{"compound": "bare (110)-oriented tungsten surface", "system": "surface W atom (bonded to 10 W, and to O of the adsorbate; 0.1 Å above the adsorbate-free surface's top heavy atom; one of 2 alike) beside the adsorbed product of the step MoO2Cl* → MoO2* + Cl* (earlier: MoO2Cl2 dissociates at its bond to Cl), at a coverage of 0.88/nm²", "method": "RPBE ΔSCF on r²SCAN+rVV10 geometries", "remark": "its lab check passed, but had no case like this; the product may have lower forms", "tungsten 4f7/2 electron binding energy below the Fermi level after calibration against a single experimental peak [eV]": 31.41, "ΔEB(W 4f7/2) relative to the substrate line [eV]": 0.02}
{"compound": "bare Ru(0001)", "system": "W atom (in C5O5W; bonded to 5 C, and to 3 Ru of the surface) of reacted W(CO)6 (split into C5O5W (on Ru) and CO (on Ru)), coverage 0.99 per nm²", "method": "PBEsol ΔSCF on r²SCAN+rVV10 geometries", "remark": "its lab check passed, but had no case like this; its calibration, in a metal, may not carry over; other products may be lower; less sure for a transition metal in a compound", "tungsten 4f7/2 electron binding energy below the Fermi level after calibration against a single experimental peak [eV]": 31.06}
{"compound": "bare Rh(111)", "system": "W atom (in Cl5W; bonded to 5 Cl, and to 3 Rh of the surface) of reacted WCl6 (split into Cl5W (on Rh) and Cl (on Rh)), coverage 1.01 per nm²", "method": "r²SCAN ΔSCF on r²SCAN+rVV10 geometries", "remark": "its lab check passed, but had no case like this; its calibration, in a metal, may not carry over; other products may be lower; less sure for a transition metal in a compound", "tungsten 4f7/2 electron binding energy below the Fermi level after calibration against a single experimental peak [eV]": 32.36}
{"compound": "W(110)/m-HfO2(010)/W(110) stack with 5.6 extra O atoms per nm²", "system": "W atom (bonded to 2 O at 2.11 to 2.18 Å and 7 W at 2.64 to 3.23 Å; in the electrode's outer plane) in a stack", "method": "PBEsol ΔSCF on r²SCAN geometries", "remark": "atoms' shifts narrowly missed their lab check; one small model of the interface", "W 4f7/2 CEBE (zero at EF, scale calibrated to one measured line) [eV]": 31.36, "ΔEB(W 4f) relative to the mean line inside the electrode [eV]": 0.22, "W 4f XPS shift (initial-state part, referenced to the average peak position inside the electrode) [eV]": 0.40, "final-state contribution to the W 4f core-level shift relative to the mean line inside the electrode [eV]": -0.18}
{"compound": "W(110)/a-Al2O3/W(110) stack with 6.2 extra O atoms per nm²", "system": "W atom (bonded to 2 O at 1.97 to 2.36 Å and 8 W at 2.71 to 3.27 Å; in the electrode's outer plane) in a stack", "method": "PBEsol ΔSCF on r²SCAN geometries", "remark": "atoms' shifts narrowly missed their lab check; one small model of the interface; the stack has a lower, rebuilt form", "W 4f7/2 CEBE (zero at EF, scale calibrated to one measured line) [eV]": 31.58, "ΔEB(W 4f) relative to the mean line inside the electrode [eV]": 0.42, "W 4f XPS shift (initial-state part, referenced to the average peak position inside the electrode) [eV]": 0.58, "final-state contribution to the W 4f core-level shift relative to the mean line inside the electrode [eV]": -0.16}